Within scalar-relativistic MP2, a neutral Sb atom interacting with a neutral Re atom in vacuum (most stable electronic state found within the spin-unrestricted approach) (remark: less sure, as one determinant describes the pair poorly; unlike r2SCAN's) is found to have a net number of unpaired spins (2.4 Å apart) of 2.
a neutral P atom interacting with a neutral Nb atom in vacuum (most stable electronic state found within the spin-unrestricted approach) was studied in scalar-relativistic LDA (remark: unlike r2SCAN's), where its net number of unpaired spins (1.3 Å apart) equals 2 and its net number of unpaired spins (1.4 Å apart) equals 2.
Within scalar-relativistic r²SCAN, a neutral C atom interacting with a neutral Ca atom in vacuum (most stable electronic state found within the spin-unrestricted approach) is found to have a net number of unpaired spins (0.6 Å apart) of 0.00, a net number of unpaired spins (0.7 Å apart) of 0.00, a net number of unpaired spins (0.8 Å apart) of 0.00, a net number of unpaired spins (0.9 Å apart) of 0.00, a net number of unpaired spins (1 Å apart) of 0.00 and a net number of unpaired spins (1.1 Å apart) of 0.00.
Within scalar-relativistic r²SCAN, an isolated pair of neutral Ni and Nb atoms (lowest electronic state found, spin-unrestricted) is found to have a net number of unpaired spins (2 Å apart) of 3.